When a (010)-oriented monoclinic Fe₂P₂O₇ surface (space group No. 14) (9.8 Å thick film) is calculated with r2SCAN, the electron affinity is 3.53 eV.